Computed values

formula	space group	system	method	remark	result
InP (F-43m) at a substitutional Ge doping level of 7.3×10²⁰ cm⁻³ (P-site dopant fraction x = 3.7%)	-	periodic impurity array (q = 0), undoped r2SCAN+rVV10 latt. params., w/o SOC	r²SCAN	not checked against measurements	depth of the Fermi level below the VBM 0.190 eV; depth of the Fermi level below the CBM 1.103 eV
rutile-type TiO₂ with 1 Sn substituted for Ti per 8 formula units	-	(001) film at -2% biaxial strain, space group Immm, the ideal rutile cell's axes a ≤ b	PBEsol on r2SCAN+rVV10 geometries	this method missed its lab check; functionals give different space groups	optical dielectric constant along the a axis 7.05; b-axis optical permittivity 7.05; optical permittivity ε_∞ along c 8.05
underdense amorphous InGaZnO₄ of density 4.75 g/cm³	-	O atom (bonded to 1 Ga and 2 Zn; 2.92 Å from the defect) at interstitial H (charge +1; as a hydroxyl; nearest metals Ga at 2.2 Å, Zn at 2.3 Å, Zn at 2.4 Å, In at 3.1 Å and Ga at 3.1 Å)	HSE06 on r2SCAN geometries	such values missed their lab check; a learned potential made the glass; includes a lasting rearrangement of the glass	¹⁷O quadrupole coupling constant (C_Q) 5.07 MHz
β-Ga₂O₃	C2/m, monoclinic	point defect C(O), charge +4, at a 4-fold site of Ga and a 3-fold site of O, C1 symmetry, local vibrational mode: the 3rd highest of 3 found about its light atoms, mostly of atoms other than the defect's C	RPBE at r2SCAN's lattice	its lab check passed, but had no case like this; further local modes may be missing	harmonic vibrational frequency (80-site supercell, single k-point) 1035 1/cm
β-ZrF4(-111)	-	ligand transfer F* + HCl → Cl* + HF, which hands Cl to a top Zr atom (originally bonded to 6 F), 1.80 nm² cell	transition-state theory on RPBE//r2SCAN+rVV10	r2SCAN+rVV10 missed its lab check on barriers; the products lie above the transition state	log10 of the rate per vacant site in s⁻¹ for barrier crossing from the gas phase, 1 Torr and 150 °C -5.1; log10 of the rate per vacant site in s⁻¹ for barrier crossing from the gas phase, 1 Torr and 250 °C -3.7; log10 of the rate per vacant site in s⁻¹ for barrier crossing from the gas phase, 1 Torr and 350 °C -2.7
a single Pt adatom on bare AlN(10-10)	-	unreacted with the surface	PBEsol	the same calculation in r2SCAN+rVV10 missed its lab check; the program warned about an electronic state	adsorption energy relative to the isolated gas-phase atom (positive = exothermic) 4.47 eV
(10-16) twin boundary of TaN in its WC-type structure	-	-	r²SCAN	not checked against measurements	E_GB 2.670 J/m²; boundary excess volume V_xs per unit area 0.26 Å
Ge-I	-	point defect Se(Ge)	r2SCAN with HSE06 band edges	an unsure finite-size correction; unreliable, as a larger cell changes the relaxation energy greatly; this method missed its lab check on levels	avg. phonon energy (h⁺ capture at q = 0) 22 meV
TiO₂:Mg,H (rutile, 1 Mg_Ti + 2 H_i in 16 f.u.)	-	lowest-energy configuration found, zero stress, space group P-1, axes of the ideal rutile cell with a ≤ b	LDA	the same calculation in PBEsol on the r2SCAN+rVV10 structure missed its lab check; the rutile cell can't hold a distortion that may lower it	optical dielectric constant along the a axis 6.69; b-axis optical permittivity 6.80; optical permittivity ε_∞ along c 8.01
SiH₃(ads) on CoSi₂(111) with Si termination and a precoverage of 16.1 Si/nm²	-	slab area 1.12 × 10⁻¹⁴ cm² per cell	RPBE//rev-vdW-DF2	the same calculation in rev-vdW-DF2 missed its lab check on clean surfaces	ΔE_f [SiH₄(g)/H₂(g) reference] -0.35 eV; E_ads − E_ads(clean surface), positive if weaker 0.10 eV
gas-phase dissociative electron attachment e⁻ + SiMe2(OtBu) → SiMe(OtBu) + CH3⁻	-	-	r2SCAN-D4//ωB97X-D3(BJ)	not checked against measurements	thermochemical threshold at 0 K 2.45 eV
shorted PbTiO₃-based FeCAP (P4mm phase, (001) orientation) with Pt(001) electrodes	-	17 cation planes thick, ending in PbO, fcc Pt strained to fit the film, abrupt single-domain model	r2SCAN+rVV10	not checked against measurements	bulk-normalized out-of-plane polarization at the film's midplane 97 %
an isolated pair of neutral Rb and Y atoms	-	lowest electronic state found, head-on collision, by centre-of-mass energy	scalar-relativistic r2SCAN	not checked against measurements	turning-point distance for a collision energy of 1000 eV 0.636 Å; turning-point distance for a collision energy of 3000 eV 0.4551 Å
initially bare (0001) surface of α-Al₂O₃ after O → 2 Br exchange at 0.7 O sites per nm²	-	periodic surface cell, 1.37 nm² in area	RPBE//r2SCAN+rVV10	-	vacuum-level shift ΔE_vac from the unmodified surface, with the slab-interior potential as reference 1.26 eV
oxygen vacancy near the a-ZrO₂/a-SiO₂ interface	-	at a depth of 3.1 Å in amorphous SiO₂ from interface 1, 2-fold coordinated by Si	r²SCAN	one site in one model; shallow levels aren't counted	energetically favored charge state with the Fermi level at the top of the valence band of amorphous ZrO₂ 2 e; stable charge state at the CBM of amorphous ZrO₂ 0.00 e
alpha-quartz SiO₂	-	Fᵢ-S(O) complex, charge -1, atom: F with 1 Si at 1.68 Å, part of the defect	r2SCAN ΔSCF	such values missed their lab check, which had only other elements	F 1s core-level shift with respect to F_O in the +1 charge state -6.64 eV; initial-state contribution to the F 1s core-level shift relative to substitutional F on the O site in charge state +1 -6.60 eV; final-state screening term in ΔE_B(F 1s) relative to F_O(q = +1) -0.04 eV
HCOOH adsorbed on bare bixbyite Y2O3(111)	-	coverage 0.52 per nm², intact	ωB97M-V//r2SCAN+rVV10	at best metastable, as a reacted form is lower in r2SCAN+rVV10	E_ads (negative for stable adsorption) -1.68 eV
gaseous MoCl3(OtBu)⁻	-	quartet, anion of: (tert-butoxo)trichloromolybdenum	ωB97X-D3(BJ)	-	maximum Hirshfeld atomic spin population for Cl 0.14; Hirshfeld spin population of the tert-butoxy group 0.14
Nb(OEt)5 adsorbed on bare Cu(111)	-	0.67 intact molecules per nm²	vdW-DF2	-	shortest O-Cu bond length between adsorbate and surface 2.26 Å
second saddle point along the reaction path for Ga–As bond rupture by H₃PO₄ in water-solvated Ga(OH)₂(H₂O)-AsH₂ (cluster model for GaAs)	-	no further explicit waters, etchant at 1 mol/L, a path on which the metal first binds the new group; at this point: 3 H transfers	B3LYP-D4/C-PCM	-	Ga(central)–As(leaving) bond length 2.428 Å; absolute value of the imaginary frequency 1070 1/cm
gas-phase ion-pair formation e⁻ + NsBu2 → CH3CH2CH(CH3)NC(CH3)CH2CH3⁺ + H⁻ + e⁻	-	parent molecule: di-sec-butylaminyl radical	PBE0-D3(BJ)//ωB97X-D3(BJ)	not checked against measurements	thermochemical threshold at 0 K 8.45 eV
bare (001)-oriented monoclinic HfO₂ surface	-	ordered monolayer of the alcohol C18H38O (R-OH → RO* + H*, R = octadecyl, H* on a surface anion), molecules packed at 2.53 per nm², 2 to a cell	rev-vdW-DF2	this kind of calculation missed its lab check; such tilts were far too large	avg. tail tilt vs. surface normal 64.5 °
hydroxylated monoclinic ZrO₂(-111) surface (4.5 bridging OH/nm²)	-	Cl atom (bonded to O and Zr of the surface; accepting an H bond from O) of reacted Cl2 (split into Cl (on Zr) and ClHO (with OH from the slab, on Zr)), surface coverage 0.75 nm⁻²	r2SCAN on r2SCAN+rVV10 geometries	other products may be lower	ground-state Bader charge of Cl 0.14 e
Cl-substituted In₂O₃ (Ia-3, 4.17% of the O sublattice, dopant concentration 1.9×10²¹ cm⁻³)	-	periodic dopants in charge state q = 0, undoped lattice parameters from r2SCAN, w/o SOC	LAK on r2SCAN geometries	the same calculation in HSE06 missed its lab check	E_F − E_V 3.614 eV; doping-induced increase in optical bandgap 1.724 eV; m*_opt (electrons) 0.467 m_e; ħω_p 2.38 eV
a-InGaZnO (In:Ga:Zn = 10:1:1)	-	O atom (bonded to 4 In; 3.25 Å from the defect) at an O vacancy holding one H (charge -1; as H on metal; the missing O was bonded to 4 In; nearest metals In at 1.7 Å, In at 1.9 Å, In at 2.2 Å, In at 3.1 Å and In at 3.7 Å)	LAK on r2SCAN geometries	such values missed their lab check; a learned potential made the glass; it may ionize in a larger cell; metals trap two of the electrons, and in HSE06 such forms are almost never as stable as charge +1	¹⁷O quadrupole coupling constant (C_Q) -1.75 MHz
two-atom system of uncharged Ca and Sr in free space	-	lowest state identified, atoms colliding head-on, vs. initial relative kinetic energy	scalar-relativistic ωB97M-V	not checked against measurements	turning-point distance for a collision energy of 1000 eV 0.556 Å; turning-point distance for a collision energy of 3000 eV 0.3817 Å
amorphous WO3 with 4.1 OH per nm² (a model of tungsten's native oxide)	-	reaction O-H* + HfCp(NMe2)3 → O-Hf(C5H5)(NMe2)2* + HNMe2 (HfCp(NMe2)3 = (cyclopentadienyl)tris(dimethylamido)hafnium), 1.46 nm² cell	HSE06-D3(BJ)//r2SCAN+rVV10	not checked against measurements; one patch of a glass that a learned potential made	ΔE_rxn (separated reactants → adsorbed products) -2.51 eV; reaction energy to the fully separated products, referenced to the separated reactants -1.72 eV; byproduct desorption energy, E_des 0.79 eV
O interstitial near the amorphous HfO₂/amorphous In₃GaZn₂O₈ interface	-	interface 1, depth 5.9 Å into a-HfO₂, CN(Hf) = 2 and CN(O) = 1 for charge +2, CN(Hf) = 3 for charge -2	r²SCAN	one site in one model; the glass itself may hold the carrier; includes a wider rearrangement of the stack; the defect moves or rebonds away from this site; not converged with the cell's size; the same calculation in HSE06 missed its lab check	0/-2 trap level above the valence band edge of amorphous In₃GaZn₂O₈ 0.49 eV
the gas-phase dissociative electron attachment e⁻ + TiHCl3 → TiHCl2⁻ + Cl	-	-	PBE0-D3(BJ)//ωB97X-D3(BJ)	not checked against measurements	thermochemical threshold at 0 K 2.31 eV
the gas-phase dissociative ionization e⁻ + BMe(OH2) → B(OH2) + CH3⁺ + 2 e⁻	-	-	ωB97M-V//ωB97X-D3(BJ)	not checked against measurements	thermochemical threshold at 0 K 13.74 eV
Σ3 asymmetric tilt grain boundary in face-centred cubic iridium that joins an (11-1) plane to an (-1-15) plane about the [1-10] tilt axis	-	-	r²SCAN	-	shortest iridium-iridium distance 2.53 Å
O-site N dopant in amorphous InGaZnO (In/Ga/Zn = 2/1/3)	-	O site originally coordinated by two Zn at 1.94 and 1.97 Å and two In at 2.12 and 2.27 Å	DD-PBE0	a learned potential made the glass; not checked against measurements, and a related check on crystals missed; one site in one model	transition level (+/-) below E_c 1.13 eV; transition level (+/-) above E_v 1.88 eV